{"compound": "a free-standing (011) film of 6 cation layers cut from polar orthorhombic (Pca21) ZrO2", "system": "polar axis c, with 1 × (OH⁻ added on the positive face and H⁺ added on the negative face) per 38 Å² cell", "method": "r2SCAN+rVV10", "remark": "not checked against measurements", "cation sublattice layer spacing L1–L2 (L1 at the positive face of the polarization P) [Å]": 1.387, "cation sublattice layer spacing L2–L3 (L1 at the positive face of the polarization P) [Å]": 2.001, "cation sublattice layer spacing L3–L4 (L1 at the positive face of the polarization P) [Å]": 1.720, "cation sublattice layer spacing L4–L5 (L1 at the positive face of the polarization P) [Å]": 1.904, "cation sublattice layer spacing L5–L6 (L1 at the positive face of the polarization P) [Å]": 1.607}
{"compound": "free-standing (010) slab of antipolar orthorhombic (Pbca) HfO2 with 6 cation layers", "system": "planes indexed in a 10.0 × 5.2 × 5.0 Å lattice, strained by +1.5% along both in-plane axes, bare surfaces", "method": "r2SCAN+rVV10", "remark": "not checked against measurements", "separation of cation layers 1 and 2 (layer 1 outermost, mean of the two faces) [Å]": 2.554, "separation of cation layers 2 and 3 (layer 1 outermost, mean of the two faces) [Å]": 2.655, "separation of cation layers 3 and 4 (layer 1 outermost, mean of the two faces) [Å]": 2.571}
{"compound": "substrate-free Hf0.5Zr0.5O2 film 8 cation layers thick, cut parallel to the (001) plane of the tetragonal P42/nmc crystal", "system": "bare slab with cations ordered in alternating Hf and Zr planes, Miller indices for a 3.6 × 3.6 × 5.2 Å cell", "method": "r2SCAN+rVV10", "remark": "not checked against measurements", "separation of cation layers 1 and 2 (layer 1 outermost, mean of the two faces) [Å]": 2.638, "separation of cation layers 2 and 3 (layer 1 outermost, mean of the two faces) [Å]": 2.613, "separation of cation layers 3 and 4 (layer 1 outermost, mean of the two faces) [Å]": 2.601, "separation of cation layers 4 and 5 (layer 1 outermost, mean of the two faces) [Å]": 2.599}